{"formula": "reaction Al(hfac)(CH3)* → Al(CH3)* + hfac* on Ru(0001)", "case": "hfac: hexafluoroacetylacetonate", "xc": "r²SCAN+rVV10//rev-vdW-DF2", "remark": "this method puts whole depositions too far uphill", "surface reaction energy ΔE, each adsorbate in its own cell [eV]": 1.08}
{"formula": "Ta(NH)Br4(a) + H(a) → Ta(NH)Br3(a) + HBr(a) on an ε-TaN(10-11) slab terminated by N atoms", "xc": "rev-vdW-DF2", "remark": "this method puts whole depositions too far uphill", "surface reaction energy ΔE, each adsorbate in its own cell [eV]": 1.59}
{"formula": "clean TiN(100)", "case": "reaction SiMe(NMe2)3 → SiMe(NMe2)2* + NMe2* (SiMe(NMe2)3 = tris(dimethylamino)(methyl)silane), 1.16 nm² supercell", "xc": "RPBE//r²SCAN+rVV10", "remark": "not checked against measurements", "reaction energy with the products still adsorbed, referenced to the separated reactants [eV]": 1.79}
{"formula": "bare (110) face of molybdenum", "case": "reaction Et2S → C2H5S* + C2H5* (Et2S = diethyl sulfide), 1.12 nm² supercell", "xc": "r²SCAN+rVV10", "remark": "not checked against measurements", "reaction energy with the products still adsorbed, referenced to the separated reactants [eV]": -3.67}
{"formula": "amorphous SiO2 with 4.1×10¹⁴ OH/cm²", "case": "reaction benzaldehyde → C7H6O* (in which the surface's O-Si bond parts), 1.45 nm² supercell", "xc": "ωB97M-V//r²SCAN+rVV10", "remark": "not checked against measurements; one patch of a glass that a learned potential made; the slab has a lower form", "reaction energy with the products still adsorbed, referenced to the separated reactants [eV]": -1.48}
{"formula": "the reaction IrO3* → IrO2* + O* on Ir(211)", "xc": "rev-vdW-DF2", "remark": "this method puts whole depositions too far uphill", "surface reaction energy ΔE, each adsorbate in its own cell [eV]": -1.40}
{"formula": "reaction CNH(a) → CN(a) + H(a) on IrSi(011), Si termination, b < a < c axis convention", "xc": "RPBE//rev-vdW-DF2", "remark": "not checked against measurements", "surface reaction energy ΔE, each adsorbate in its own cell [eV]": 0.36}
{"formula": "bare (111) face of copper", "case": "reaction C4H10N* + H2O → BuNH2 + OH* at a full inhibitor layer of butylamine (bound by BuNH2 → C4H10N* + ½ H2; 6.1 per nm²), 1.48 nm² supercell", "xc": "optB88-vdW//r²SCAN+rVV10", "remark": "r2SCAN+rVV10 missed its lab check on layers' densities and losses", "reaction energy with the products still adsorbed, referenced to the separated reactants [eV]": -0.32, "ΔE, separated reactants → separated products [eV]": 0.50, "E_des of the gaseous product [eV]": 0.82}
{"formula": "amorphous Si2N2O (1.7 NH2/nm², 3.4 OH/nm², 3.4 NH/nm²)", "case": "reaction NH2* + BuSH → SBu* + NH3 (BuSH = butanethiol), 1.18 nm² supercell", "xc": "HSE06-D3(BJ)//r²SCAN+rVV10", "remark": "not checked against measurements; its edge-sharing tetrahedra may be unusually reactive; one patch of a glass that a learned potential made; the gaseous product is hardly bound there; the slab has a lower form", "reaction energy with the products still adsorbed, referenced to the separated reactants [eV]": -0.44}
{"formula": "reaction Ni(CH2CHCH2)(Cp)* → Ni(CH2CHCH)(Cp)* + H* on Al/Ni-terminated NiAl(110)", "xc": "r²SCAN+rVV10//rev-vdW-DF2", "remark": "this method puts whole depositions too far uphill", "surface reaction energy ΔE, each adsorbate in its own cell [eV]": -1.22}
{"formula": "the reaction SiBr3Cl* → SiBr2Cl* + Br* on Si-terminated tetragonal MoSi2(112)", "xc": "rev-vdW-DF2", "remark": "not checked against measurements", "surface reaction energy ΔE, each adsorbate in its own cell [eV]": -1.57}
{"formula": "the reaction SiHN(CH3)2* → SiN(CH3)2* + H* on Si-terminated NiSi2(111)", "xc": "optB88-vdW//rev-vdW-DF2", "remark": "not checked against measurements", "surface reaction energy ΔE, each adsorbate in its own cell [eV]": -0.16}
{"formula": "bare (110) face of tungsten", "case": "reaction [CH3S]* + HfCl4 → Cl* + [CH3S]HfCl3 at a full inhibitor layer of methanethiol (bound by MeSH → CH3S* + ½ H2; 8.1 per nm²), less one molecule per cell,, 1.48 nm² supercell", "xc": "optB88-vdW//r²SCAN+rVV10", "remark": "not checked against measurements; the reference layer relaxed to a lower form", "ΔE, separated reactants → separated products [eV]": 1.11}
{"formula": "dissociation of adsorbed CNH into adsorbed NH and C on Si/Ti-terminated C54 TiSi2(131) (a < b < c setting)", "xc": "RPBE//rev-vdW-DF2", "remark": "not checked against measurements; the surface itself rearranges", "surface reaction energy ΔE, each adsorbate in its own cell [eV]": -0.66}
{"formula": "elementary step Al(CH3)3* + TiI4* → Al(CH3)3I* + TiI3* on the Al-terminated (110) surface of γ-TiAl", "xc": "optB88-vdW//rev-vdW-DF2", "remark": "this method puts whole depositions too far uphill; an adsorbed state has a lower form, perhaps behind a barrier", "surface reaction energy ΔE, each adsorbate in its own cell [eV]": -1.12}
{"formula": "decomposition of adsorbed CHCHCHCC to adsorbed CHCHCH and adsorbed C2 on Al-terminated θ-CuAl2(001)", "xc": "r²SCAN+rVV10//rev-vdW-DF2", "remark": "not checked against measurements", "surface reaction energy ΔE, each adsorbate in its own cell [eV]": 0.49}
{"formula": "amorphous TiO2 with 4.1×10¹⁴ OH/cm²", "case": "reaction O-H* + HfCl4 → O-HfCl3* + HCl, 1.46 nm² supercell", "xc": "ωB97M-V//r²SCAN+rVV10", "remark": "not checked against measurements; one patch of a glass that a learned potential made", "reaction energy with the products still adsorbed, referenced to the separated reactants [eV]": -1.73, "ΔE, separated reactants → separated products [eV]": -1.19, "E_des of the gaseous product [eV]": 0.54}
{"formula": "MoO2(NH3)* dissociation to MoO(NH3)* and O* on the Mo/N termination of β-Mo2N(001)", "xc": "rev-vdW-DF2", "remark": "this method puts whole depositions too far uphill", "surface reaction energy ΔE, each adsorbate in its own cell [eV]": 1.20}
{"formula": "TiF4* + AlH3* → AlH3F* + TiF3* on Al3Ti(110) (Al termination)", "xc": "optB88-vdW//rev-vdW-DF2", "remark": "this method puts whole depositions too far uphill", "surface reaction energy ΔE, each adsorbate in its own cell [eV]": 0.60}
{"formula": "CH3C(NH)NH2* → CH3C(N)NH2* + H* on Al/Co-terminated CoAl(110)", "xc": "r²SCAN+rVV10//rev-vdW-DF2", "remark": "not checked against measurements; the slab's lower magnetic state isn't used", "surface reaction energy ΔE, each adsorbate in its own cell [eV]": -0.82}
{"formula": "dissociation of adsorbed BH into adsorbed B and H on Co(0001)", "xc": "r²SCAN+rVV10//rev-vdW-DF2", "remark": "not checked against measurements", "surface reaction energy ΔE, each adsorbate in its own cell [eV]": 0.33}
{"formula": "otherwise H-covered Si(001)-2×1, strained by +3.0% in its plane", "case": "reaction Cl* + H* → HCl(g) (recombinative desorption; both atoms leave one Si atom) with both atoms from the first of two neighbouring top atoms that aren't dimerised (SiH-Cl and SiH-H), 2.51 nm² cell", "xc": "ωB97M-V//r²SCAN+rVV10 with a CCSD(T) cluster correction", "remark": "not checked against measurements", "ΔE_rxn (separated products) [eV]": 2.66, "energy of reaction to the adsorbed products (desorption not included) [eV]": 2.46, "desorption energy of the gas-phase product [eV]": 0.20}
{"formula": "bond scission of adsorbed CH2CH(CH2)O that gives CH2CH(CH)O* and H* on rhodium (211)", "xc": "rev-vdW-DF2", "remark": "not checked against measurements", "surface reaction energy ΔE, each adsorbate in its own cell [eV]": -0.40}
{"formula": "splitting of adsorbed cyclo[CH(SiI2)CHCHCHCH] into adsorbed Cp and adsorbed SiI2 on the Co/Si-terminated (100) facet of CoSi", "xc": "optB88-vdW//rev-vdW-DF2", "remark": "not checked against measurements; a bond is so stretched that an adsorbate may be little more than its pieces", "surface reaction energy ΔE, each adsorbate in its own cell [eV]": 0.00}